We ran r²SCAN+rVV10 on the reaction B-C + CH3OH → B-OCH3 + H-C of one molecule with one B-C bond in H-containing amorphous SiBCN (8 at.% H, simulated as Si28B24N54C8H10) (at one 1.65 Å bond picked for a low transition state, with the attacked B bonded to 2 N and 1 C, and the leaving C to 3 B and 1 Si at angles of 103°, 113° and 117° to the bond, at the transition state) (remark: the glass is a bond-switching model) and found that its net Bader charge of the boron atom under attack is 2.25 e, its Bader charge q(C) of the leaving atom is -2.54 e, its QTAIM charge of the molecule's O atom is -1.35 e and its net atomic charge of the transferred H from Bader analysis is 0.56 e.
We ran r²SCAN+rVV10 on the reaction B-N + HCl → B-Cl + H-N of one molecule with one B-N bond in sp²-bonded a-BN (at one 1.44 Å bond picked as typical, with the attacked B bonded to 3 N, and the leaving N to 3 B at angles of 110° and 119° to the bond, with the molecule beside it, before it reacts) (remark: the glass is a bond-switching model) and found that its net Bader charge of the boron atom under attack is 2.25 e, its Bader charge q(N) of the leaving atom is -2.26 e, its QTAIM charge of the molecule's Cl atom is -0.34 e and its net atomic charge of the transferred H from Bader analysis is 0.31 e.